With LAK on r²SCAN geometries, we obtain for an O atom (bonded to 2 In and 2 Zn; 3.83 Å from the defect) at interstitial H (charge +1; as a hydroxyl; nearest metals Ga at 2.4 Å, In at 2.6 Å, Zn at 2.9 Å, In at 3.1 Å and In at 3.2 Å) in amorphous indium gallium zinc oxide with an atomic ratio of In:Ga:Zn = 5:1:6 (remark: such values missed their lab check; a learned potential made the glass) a ¹⁷O quadrupolar coupling constant C_Q of 2.58 MHz.

Calculations on an O atom (bonded to 2 In and 1 Ga at 1.91 to 2.23 Å) in amorphous In-Ga-O with In:Ga = 1:2 (defect-free, quenched sample 7) with r²SCAN with semicore states (remark: such values missed their lab check; a learned potential made the glass) yield a ¹⁷O quadrupolar coupling constant C_Q of -2.65 MHz.